Crystal & System & Functional & Remark & Activation energy E$_a$ with respect to the adsorbed reactant state [eV] & Transition-state energy minus the sum of the isolated reactant energies [eV] & Backward barrier from the surface-bound products [eV] \\
\hline
amorphous SiO2 with 4.1 F per nm² & etch step (*O)3SiF + HF(g) + H2O(g) → (*O)2SiF2 + *OH + H2O(g) (HF breaking the Si-O back bond, with H2O as the proton's relay), at the Si that starts bonded to F at 1.56, O at 1.61, O at 1.62 and O at 1.64 Å, whose 1.64 Å bond breaks, 1.45 nm² cell & HSE06-D3(BJ)//r2SCAN+rVV10 with a CCSD(T) cluster correction & r2SCAN+rVV10 missed its lab check on barriers; one patch of a glass that a learned potential made; one site of one small amorphous model; the surface is metastable, as it has a lower form & 1.02 & 0.15 & 1.87 \\